DFT results

Within r²SCAN, averaged at 300 K, over all directions, CuHg2AlS4 (I-42m) is found to have a direction-averaged hole mass of 2.44 m0.
The (11-20) face of AlOs3Hf2 (R-3m) (slab: large) was studied in r2SCAN meta-GGA, where its sulfur adsorption energy calculated with the r²SCAN functional equals -2.85 eV.
Within r2SCAN meta-GGA, Pd2Th3Si4 (C2/m) is found to have a shear modulus of 67 GPa and an E of 171 GPa.
Within HSE06 hybrid DFT, Y3ScO6 (R-3) is found to have a smallest vertical energy difference, up to 5 eV, between the electron band and the next band near the conduction band edge in HSE06 of 0.25 eV.
Within HSE06 hybrid DFT, LaSiO3F (P-62c) is found to have a formation energy of -3.51 eV/atom.
Within r²SCAN+rVV10, the (013) face of RhTaSi (Pnma) is found to have a γ_surf of 3.03 J/m^2.
The (100) face of PdTlSe (C2/m) was studied in r2SCAN meta-GGA, where its carbon adsorption energy calculated with the r²SCAN functional equals 5.404 eV.
Within HSE06 hybrid DFT, CuTm2Ge2O8 (Cm) (remark: 4f levels left out) is found to have a calculated direct band gap of 4.17 eV.